Compound	Space group	Case	Functional	Remark	Result
hafnium indium gallium nitride (Hf$_4$InGaN$_2$)	P$\bar{6}$m2	-	DFT (LDA)	-	D(E) averaged from about 0.2 eV below to about 0.2 eV above E$_F$ 0.297 states/eV per atom
Mg-Pd-Ni-In compound MgPdNiIn	F$\bar{4}$3m	-	LAK	-	D(E) averaged from about 0.2 eV below to about 0.2 eV above E$_F$ 0.512 states/eV per atom; Fermi velocity averaged over the Fermi surface 6.976 10⁵ m/s
niobium molybdenum nitride (NbMoN$_2$)	Pnnm	-	hybrid DFT (HSE06)	-	D(E) averaged from about 0.2 eV below to about 0.2 eV above E$_F$ 0.364 states/eV per atom
vanadium iridium carbide (V$_2$IrC)	R3m	-	DFT (r2SCAN)	-	D(E) averaged from about 0.2 eV below to about 0.2 eV above E$_F$ 0.506 states/eV per atom; Fermi velocity averaged over the Fermi surface 3.180 10⁵ m/s; orientationally averaged unscreened plasma frequency 4.002 eV; ab-plane unscreened plasma frequency 4.540 eV; Drude plasma energy ħω_p along the c axis 2.610 eV; orientation-averaged ρλ product 15.66 10⁻¹⁶ Ω m²
HfZr2TiN2	Pm	-	r²SCAN+SOC	-	D(E) averaged from about 0.2 eV below to about 0.2 eV above E$_F$ 0.438 states/eV per atom
strontium iridium germanide (SrIrGe$_2$)	R$\bar{3}$m	-	hybrid DFT (HSE06)	-	D(E) averaged from about 0.2 eV below to about 0.2 eV above E$_F$ 0.508 states/eV per atom; Fermi velocity averaged over the Fermi surface 4.925 10⁵ m/s
Ba2AgCuSb2	P-6m2	on the lattice of Ba2AgCuAs2	DFT-PBEsol	-	D(E) averaged from about 0.2 eV below to about 0.2 eV above E$_F$ 0.169 states/eV per atom
Rh	P6$_3$/mmc	-	DFT-PBEsol	doubtful	D(E) averaged from about 0.2 eV below to about 0.2 eV above E$_F$ 1.442 states/eV per atom
Mo-Al compound MoAl$_2$	Cmcm	-	DFT-PBEsol	-	D(E) averaged from about 0.2 eV below to about 0.2 eV above E$_F$ 0.298 states/eV per atom; polycrystalline shear modulus in the Voigt-Reuss-Hill approximation 104.0 GPa; VRH-averaged elastic modulus E 255.3 GPa; Poisson's ratio (Hill) 0.227; polycrystalline longitudinal sound velocity 7.275 km/s; aggregate shear-wave velocity V$_S$ 4.322 km/s
Li-Mg-La-Pd compound LiMgLaPd$_2$	I$\bar{4}$m2	+1.6% uniaxial strain along [100], other dimensions held	hybrid DFT (HSE06)	-	D(E) averaged from about 0.2 eV below to about 0.2 eV above E$_F$ 0.452 states/eV per atom
niobium ruthenium germanide (NbRu$_2$Ge)	Fm$\bar{3}$m	-	hybrid DFT (HSE06)	-	D(E) averaged from about 0.2 eV below to about 0.2 eV above E$_F$ 1.131 states/eV per atom; Fermi velocity averaged over the Fermi surface 2.305 10⁵ m/s
Nb3CN2	P-62m	-	TM	-	D(E) averaged from about 0.2 eV below to about 0.2 eV above E$_F$ 0.446 states/eV per atom
WRu	R3	-	optB88-vdW	-	D(E) averaged from about 0.2 eV below to about 0.2 eV above E$_F$ 0.956 states/eV per atom
Sc2TiGeC	P4/mmm	-	DFT (r2SCAN)	-	D(E) averaged from about 0.2 eV below to about 0.2 eV above E$_F$ 0.657 states/eV per atom
Mo2RhNi	P4/mmm	-	DFT (LDA)	-	D(E) averaged from about 0.2 eV below to about 0.2 eV above E$_F$ 0.843 states/eV per atom; Fermi velocity averaged over the Fermi surface 3.529 10⁵ m/s
Hf-Ni-Al compound Hf$_6$NiAl$_2$	P$\bar{6}$2m	-	WC	-	D(E) averaged from about 0.2 eV below to about 0.2 eV above E$_F$ 1.013 states/eV per atom
TiTa4Mo	C2/m	+1.5% uniaxial strain along [100]	DFT (r2SCAN)	-	D(E) averaged from about 0.2 eV below to about 0.2 eV above E$_F$ 1.246 states/eV per atom; E$_{strained}$ − E$_{unstrained}$ 2.122 meV/atom; σ (uniaxial, tension positive) 2.547 GPa
Ca-Zr-Ir compound CaZr$_2$Ir$_2$	I4/mmm	+3% biaxial strain in the (001) plane	DFT (r2SCAN)	-	D(E) averaged from about 0.2 eV below to about 0.2 eV above E$_F$ 0.769 states/eV per atom; E$_{strained}$ − E$_{unstrained}$ 18.55 meV/atom; direction-averaged in-plane stress σ$_{ip}$ (positive for tension) 4.336 GPa
In$_4$BAs$_3$Sb$_2$	Cm	-	optPBE-vdW	-	D(E) averaged from about 0.2 eV below to about 0.2 eV above E$_F$ 0.081 states/eV per atom
strontium cadmium indium germanide (SrCdIn$_2$Ge)	I4mm	-	DFT (r2SCAN)	-	D(E) averaged from about 0.2 eV below to about 0.2 eV above E$_F$ 0.295 states/eV per atom; orientationally averaged unscreened plasma frequency 3.729 eV; ab-plane unscreened plasma frequency 4.109 eV; Drude plasma energy ħω_p along the c axis 2.819 eV; orientation-averaged ρλ product 27.70 10⁻¹⁶ Ω m²; (ρλ)_ab 23.50 10⁻¹⁶ Ω m²
Mn$_4$CP	I422	-	DFT (r2SCAN)	-	D(E) averaged from about 0.2 eV below to about 0.2 eV above E$_F$ 0.509 states/eV per atom; spin polarisation of the electronic states near the Fermi level 0.66 %; maximum local spin moment 2.999 Bohr magnetons
lanthanum iron phosphide (LaFe$_2$P$_2$)	I4/mmm	at 6 GPa	vdW-DF2	-	D(E) averaged from about 0.2 eV below to about 0.2 eV above E$_F$ 0.777 states/eV per atom
Cu$_2$GeTe$_3$	Imm2	-	DFT (r2SCAN)	-	D(E) averaged from about 0.2 eV below to about 0.2 eV above E$_F$ 0.156 states/eV per atom
Ti-Cu-Zn-In compound TiCuZnIn	Pmmm	-	hybrid DFT (HSE06)	doubtful: it relaxed to a cell whose proportions differ from the given one's by over 8%	D(E) averaged from about 0.2 eV below to about 0.2 eV above E$_F$ 0.507 states/eV per atom; Fermi velocity averaged over the Fermi surface 4.850 10⁵ m/s; polycrystalline shear modulus in the Voigt-Reuss-Hill approximation 46.34 GPa; VRH-averaged elastic modulus E 121.0 GPa; Poisson's ratio (Hill) 0.305; polycrystalline longitudinal sound velocity 4.709 km/s